{"compound": "monoclinic Ag₂In₃ intermetallic", "space_group": "C2/m", "system": "under an applied pressure of 0.5 GPa", "method": "optB86b-vdW", "mean density of states in a window of roughly ±0.2 eV centred on EF [states/eV per atom]": 0.346}
{"compound": "CoCu", "space_group": "R-3m", "system": "+0.75% uniaxial strain along [11-20]", "method": "DFT (PBE)", "mean density of states in a window of roughly ±0.2 eV centred on EF [states/eV per atom]": 0.941, "average Fermi velocity [10⁵ m/s]": 3.518, "spin polarization ratio near the Fermi energy [%]": -64.15, "largest local magnetic moment (spin contribution) [μ_B]": 1.607, "strain-induced change in total energy [meV per atom]": 0.440, "σ (uniaxial, tension positive) [GPa]": 1.586}
{"compound": "tetragonal ordered K₀.₅Na₁.₅Ga₃", "space_group": "I4mm", "system": "+3% equibiaxial strain in (001)", "method": "DFT (PBEsol)", "remark": "doubtful: the k-mesh, or the interpolation on it, may be too coarse", "mean density of states in a window of roughly ±0.2 eV centred on EF [states/eV per atom]": 0.073}
{"compound": "rhombohedral Ni₄AgCuSn₂ intermetallic", "space_group": "R3̄m", "system": "+1.6% equibiaxial strain in (0001)", "method": "DFT (PBE)", "mean density of states in a window of roughly ±0.2 eV centred on EF [states/eV per atom]": 0.577, "strain-induced change in total energy [meV per atom]": 5.737, "⟨σ∥⟩ (tension positive) [GPa]": 4.019}